1. substitutional Ga at the Ru site 4.3 Å below the Al-terminated RuAl(100) surface: rev-vdW-DF2 perpendicular height of gallium measured from the outermost atoms of the clean surface -4.29 Å, off-site relaxation distance of gallium 0.01 Å, shortest Ga–Al distance 2.71 Å, shortest Ga–Ru distance 2.91 Å, Bader effective charge of Ga -0.46 e, largest host-lattice atomic displacement u_max 0.15 Å
2. substitutional Ga on one Si site 4.5 Å below the Si-terminated CoSi2(111) surface: rev-vdW-DF2 perpendicular height of gallium measured from the outermost atoms of the clean surface -4.51 Å, off-site relaxation distance of gallium 0.03 Å, shortest Ga–Co distance 2.37 Å, shortest Ga–Si distance 2.68 Å, Bader effective charge of Ga 0.42 e, largest host-lattice atomic displacement u_max 0.07 Å
3. substitutional Ga on one Si site 2.5 Å below the Si-terminated (112) surface of tetragonal MoSi2: rev-vdW-DF2 perpendicular height of gallium measured from the outermost atoms of the clean surface -2.47 Å, off-site relaxation distance of gallium 0.03 Å, shortest Ga–Si distance 2.47 Å, shortest Ga–Mo distance 2.60 Å, Bader effective charge of Ga 0.09 e, largest host-lattice atomic displacement u_max 0.14 Å
4. Ga_Al defect 4.2 Å beneath the Al/Ni-terminated (110) surface of NiAl: rev-vdW-DF2 perpendicular height of gallium measured from the outermost atoms of the clean surface -4.17 Å, off-site relaxation distance of gallium 0.00 Å, shortest Ga–Ni distance 2.48 Å, shortest Ga–Al distance 2.88 Å, Bader effective charge of Ga 0.17 e, largest host-lattice atomic displacement u_max 0.01 Å
5. Ga in place of one Ni atom 0.5 Å below the Ni/Si-terminated NiSi(111) surface, axes b < a < c: rev-vdW-DF2 (remark: a host atom moved far off its site) perpendicular height of gallium measured from the outermost atoms of the clean surface -0.32 Å, off-site relaxation distance of gallium 0.36 Å, shortest Ga–Ni distance 2.47 Å, shortest Ga–Si distance 2.54 Å, Bader effective charge of Ga 0.24 e, largest host-lattice atomic displacement u_max 1.24 Å
6. substitutional Ga at the Pt site 4.0 Å below the Si-terminated PtSi(011) surface, axes b < a < c: rev-vdW-DF2 perpendicular height of gallium measured from the outermost atoms of the clean surface -3.79 Å, off-site relaxation distance of gallium 0.22 Å, shortest Ga–Si distance 2.53 Å, shortest Ga–Pt distance 2.68 Å, Bader effective charge of Ga 0.41 e, largest host-lattice atomic displacement u_max 0.18 Å
7. single substitutional Ga impurity in the surface plane of Ta(110): rev-vdW-DF2 perpendicular height of gallium measured from the outermost atoms of the clean surface 0.01 Å, off-site relaxation distance of gallium 0.01 Å, shortest Ga–Ta distance 2.83 Å, Bader effective charge of Ga -0.59 e, largest host-lattice atomic displacement u_max 0.08 Å
8. Ga_Si in RhSi(011) (MnP type, Si termination, depth 2.6 Å), axes b < a < c: rev-vdW-DF2 perpendicular height of gallium measured from the outermost atoms of the clean surface -2.48 Å, off-site relaxation distance of gallium 0.09 Å, shortest Ga–Rh distance 2.47 Å, shortest Ga–Si distance 2.71 Å, Bader effective charge of Ga 0.58 e, largest host-lattice atomic displacement u_max 0.21 Å
9. Ga substituting for one Si atom in the outermost atomic layer of Si-terminated NiSi2(111): rev-vdW-DF2 perpendicular height of gallium measured from the outermost atoms of the clean surface 0.20 Å, off-site relaxation distance of gallium 0.20 Å, shortest Ga–Ni distance 2.44 Å, shortest Ga–Si distance 2.75 Å, Bader effective charge of Ga 0.34 e, largest host-lattice atomic displacement u_max 0.04 Å
10. Ga in place of one Co atom 4.0 Å below the ferromagnetic Co(0001) surface: rev-vdW-DF2 perpendicular height of gallium measured from the outermost atoms of the clean surface -3.94 Å, off-site relaxation distance of gallium 0.03 Å, shortest Ga–Co distance 2.50 Å, Bader effective charge of Ga 0.24 e, change in the slab's magnetic moment -3.0 μB, largest host-lattice atomic displacement u_max 0.06 Å
11. single substitutional Ga impurity in the surface plane of Pd(111): rev-vdW-DF2 perpendicular height of gallium measured from the outermost atoms of the clean surface -0.12 Å, off-site relaxation distance of gallium 0.12 Å, shortest Ga–Pd distance 2.65 Å, Bader effective charge of Ga 0.60 e, largest host-lattice atomic displacement u_max 0.04 Å
12. Ga_Co defect 3.0 Å beneath the Co/Si-terminated (100) surface of CoSi: rev-vdW-DF2 (remark: metastable, as a structure with a displaced host atom lies lower) perpendicular height of gallium measured from the outermost atoms of the clean surface -2.84 Å, off-site relaxation distance of gallium 0.23 Å, shortest Ga–Co distance 2.48 Å, shortest Ga–Si distance 2.49 Å, Bader effective charge of Ga 0.33 e, largest host-lattice atomic displacement u_max 0.41 Å
13. single substitutional Ga impurity in the surface plane of Pt(111): rev-vdW-DF2 perpendicular height of gallium measured from the outermost atoms of the clean surface 0.00 Å, off-site relaxation distance of gallium 0.01 Å, shortest Ga–Pt distance 2.78 Å, Bader effective charge of Ga 0.76 e, largest host-lattice atomic displacement u_max 0.04 Å
14. Ga in place of one W atom 5.1 Å below the Si-terminated tetragonal WSi2(112) surface: rev-vdW-DF2 perpendicular height of gallium measured from the outermost atoms of the clean surface -5.03 Å, off-site relaxation distance of gallium 0.08 Å, shortest Ga–Si distance 2.68 Å, shortest Ga–W distance 3.15 Å, Bader effective charge of Ga 0.28 e, largest host-lattice atomic displacement u_max 0.18 Å